crystal	symmetry	system	functional	remark	result
Ru	P63/mmc	under a constant hydrostatic tension of 2 GPa	RPBE	-	a-axis length 2.742 angstrom; lattice parameter c 4.320 angstrom
amorphous-phase InGaZnO<sub>4</sub>	-	Zn atom (bonded to 5 O at 1.87 to 2.26 Å), pristine, quenched model 5	LAK on r²SCAN geometries	such values missed their lab check; a learned potential made the glass	zinc-67 quadrupolar coupling C_Q 28.5 MHz
α-cristobalite-type SiO<sub>2</sub>(101) with a surface fluorine concentration of 4.9 × 10¹⁸ atoms m⁻²	-	Zr atom (bonded to 4 Cl, and to F of the surface) of intact adsorbed ZrCl4, surface coverage 0.61 nm⁻²	PBEsol ΔSCF on r²SCAN+rVV10 geometries	its lab check passed, but had no case like this; its calibration, in a metal, may not carry over; less sure for a transition metal in a compound	Zr 3d5/2 BE (vs. E<sub>vac</sub> of the adsorbate-free surface, one-point calibration to experiment) 188.33 eV
the aqueous cleavage of the Si-Si bond of Si(OH)3-SiH3 (a cluster model of silicon) by acid hydrolysis with H3O⁺	-	3 further explicit waters, etchant at 1 mol/L, associative path	r²SCAN-D4/SMD//B3LYP-D4	this method missed its lab check; probably too high, as the hydronium must stay beside the bond	overall free-energy barrier ΔG‡ (25 °C, largest climb from the reactants or any earlier minimum) 135.2 kJ/mol; log10(k<sub>Eyring</sub>/s⁻¹) per bond at 25 °C with 1 mol/L etchant -10.9
gas-phase ion-pair formation e⁻ + GeHEt2 → GeHEt⁻ + C2H5⁺ + e⁻	-	-	PBE0-D3(BJ)//ωB97X-D3(BJ)	not checked against measurements	0 K thermochemical threshold energy 9.28 eV
diamond cubic elemental silicon	-	substitutional indium impurity neighboring a silicon vacancy (InSi–VSi), charge -2, spin 1/2, about C2h symmetry, nucleus: Si with 4 Si at 2.35 to 2.36 Å, 3.92 Å from the atom with the most spin, mean of 4 alike	HSE06 hybrid DFT	-	spin density integrated over the atom's Voronoi cell 0.014 electrons; s-orbital spin population in the atom's PAW sphere 0.001 electrons; l = 1 component of the spin population in the atom's PAW sphere 0.006 electrons; integrated d spin density inside the atomic PAW sphere 0.001 electrons
amorphous Al2O3 with 7.2 OH per nm²	-	Si atom (bonded to 2 H and 2 Cl, and to O of the surface) of intact adsorbed SiH2Cl2, coverage 0.90 per nm²	r²SCAN+rVV10	one small patch, and a learned potential made the glass; the surface is metastable, as it has a lower form; a bond of the surface opens	length of the Si–H bond 1.47 angstrom; Si-Cl bond length (min) 2.07 angstrom; longest Si–Cl bond length 2.31 angstrom; distance from adsorbate Si to the bonded surface O atom 1.87 angstrom; vertical distance above the highest heavy atom of the adsorbate-free surface 0.2 angstrom
unsupported (011) nanosheet comprising 8 cationic layers of orthorhombic Pca21-HfO<sub>2</sub>	-	polar axis [001], adsorbed species: OH⁻ (positive face) and H⁺ (negative face), 2 each per 37 Å²	PBEsol on r²SCAN+rVV10 geometries	not checked against measurements; includes the effect of the field from its faces' net charge; it may have no barrier to the lower form; rough, as the bare film leaves this phase; only metastable	E(products) − E(reactants) per pair of charges put on the faces when the bare slab takes up H<sub>2</sub>O -0.741 eV
decomposition of surface-bound AlHBr to surface-bound AlH and bromine adatom on Mo(110)	-	-	RPBE//rev-vdW-DF2	this method puts whole depositions too far uphill; a bond is so stretched that an adsorbate may be little more than its pieces	reaction energy E<sub>rxn</sub>, non-interacting separate adsorbates -0.29 eV
hydroxylated monoclinic ZrO<sub>2</sub>(-111) (4.5 bridging OH per nm²) with adsorbed CF<sub>2</sub>	-	coverage 0.75 per nm², reacted: split into CHOF (with OH from the surface, on Zr) and F (on Zr), 1 C-F bond opened	HSE06-D3//r²SCAN+rVV10	not checked against measurements; other products may be lower	reactive adsorption energy from the gas (negative if exothermic) -1.97 eV
adsorbate-free (010) face of NiSi (Miller indices referred to the Pnma cell with b shortest)	-	full inhibitor layer of butanethiol (bound by BuSH → C4H9S* + H*), inhibitor coverage 4.4 nm⁻² (molecules), 1.13 nm² cell	optB88-vdW//r²SCAN+rVV10	r2SCAN+rVV10 missed its lab check on layers' densities and losses; the slab has a lower form	layer-averaged reaction energy per molecule -1.85 eV; reaction energy of putting back the most weakly held molecule -1.70 eV
clean Si(001)-(2×1) surface, ε<sub>xx</sub> = ε<sub>yy</sub> = +3.0%	-	reaction Al (second layer) + Si (top layer) → Al (top layer) + Si (second layer) (direct exchange between the top two layers; the two bonded atoms swap places directly, with no adatom or vacancy to help), periodic surface cell, 2.51 nm²	rev-vdW-DF2//r²SCAN+rVV10	not checked against measurements; a bare dimer is flat rather than buckled in some state; its electronic state is in doubt; on this stretched face a flat dimer may be lower	reaction energy ΔE -0.47 eV